formula & system & method & remark & log10 of the rate constant of the reaction from the adsorbed state in s⁻¹ (250 °C) \\
\hline
amorphous SiO$_2$ surface bearing 4.1 OH groups per nm² & reaction Mo(CO)6 → Mo(CO)5* + CO at a full inhibitor layer of butanoic acid (bound by nPrCOOH + OH* → C4H7O2* + H2O; 3.4 per nm²), 1.45 nm² supercell, gas pressure 10 Pa & transition-state theory on HSE06-D3(BJ)//r2SCAN+rVV10 & not checked against measurements; one patch of a glass that a learned potential made; the slab has a lower form; with estimated vibrations & -2.9 \\